One impact of a neutral 15 eV Ar atom on fluorinated monoclinic HfO2(-111) with 18.3 × 10¹⁴ F atoms/cm² (incident along the normal, aimed at a point 0.1 Å from the middle of the widest gap between the top atoms, on a line that passes 1.73 Å from F 1.0 Å above the top and 1.85 Å from F 0.3 Å above the top, slab at 0 K, depths below the host's highest atom, negative above it) was studied in r2SCAN molecular dynamics (remark: the total energy wasn't well conserved; one trajectory, not a mean), where its ΔE_pot(t = 1.3 fs) equals -0.03 eV, its ΔE_pot(t = 8.9 fs) equals -0.01 eV, its ΔE_pot(t = 16.6 fs) equals 0.35 eV, its ΔE_pot(t = 24.5 fs) equals 1.90 eV, its ΔE_pot(t = 33.5 fs) equals 7.67 eV and its ΔE_pot(t = 37.7 fs) equals 10.77 eV.
Within r2SCAN molecular dynamics, one impact of a neutral 6.8 eV Xe atom on pristine platinum (111) surface (target at 0 K, bombarded at 30° to the normal, line of incidence 0.92 and 1.86 Å from two Pt atoms in the top surface plane, depth zero at the highest host atom, negative on the vacuum side) (remark: one trajectory, not a mean) is found to have a ΔE_pot(t = 119.8 fs) of 3.69 eV, a ΔE_pot(t = 161.8 fs) of 2.74 eV, a ΔE_pot(t = 197.8 fs) of 2.41 eV, a ΔE_pot(t = 233.8 fs) of 2.79 eV, a ΔE_pot(t = 269.8 fs) of 2.64 eV and a ΔE_pot(t = 305.8 fs) of 2.17 eV.
Within r2SCAN molecular dynamics, one impact of a neutral 15 eV Ar atom on clean (100) surface of silicon with buckled dimers in a p(2×2) arrangement (incident along the normal, aimed at a point 0.1 Å from the middle of the widest gap between the top atoms, on a line that passes 2.00 Å from Si 1.4 Å below the top and 0.10 Å from Si 2.7 Å below the top, slab at 0 K, depths below the host's highest atom, negative above it) (remark: one trajectory, not a mean) is found to have a ΔE_pot(t = 87.7 fs) of 8.49 eV, a ΔE_pot(t = 212.7 fs) of 9.10 eV, a ΔE_pot(t = 338.7 fs) of 9.31 eV, a ΔE_pot(t = 464.7 fs) of 8.35 eV, a ΔE_pot(t = 587.7 fs) of 6.53 eV and a ΔE_pot(t = 629.7 fs) of 5.16 eV.
Within r2SCAN molecular dynamics, the recoil ejection of O from the surface of O/W(110) at a coverage of 3.5 atoms/nm² (7.79 eV O recoil perpendicular to and away from the surface, outermost site, 3 O–W surface bonds, cell area 0.85 nm², 0 K, one run) is found to have a ΔE_pot(t = 5.76 fs) of 1.66 eV, a ΔE_pot(t = 12.8 fs) of 4.45 eV, a ΔE_pot(t = 22.95 fs) of 6.22 eV, a ΔE_pot(t = 34.67 fs) of 6.83 eV, a ΔE_pot(t = 52.25 fs) of 7.14 eV and a ΔE_pot(t = 73.25 fs) of 7.26 eV.
Within r2SCAN molecular dynamics, one impact of a neutral 66 eV Ar atom on (0001) surface of graphite (normally incident, aimed 0.70 Å from one top-layer C atom and 0.72 Å from another, substrate temperature 0 K, depths relative to the highest substrate atom, negative above it) (remark: one trajectory, not a mean) is found to have a ΔE_pot(t = 23.8 fs) of 25.62 eV, a ΔE_pot(t = 31.4 fs) of 33.47 eV, a ΔE_pot(t = 135.1 fs) of 30.65 eV, a ΔE_pot(t = 305.7 fs) of 22.88 eV, a ΔE_pot(t = 476.9 fs) of 19.40 eV and a ΔE_pot(t = 681.1 fs) of 19.00 eV.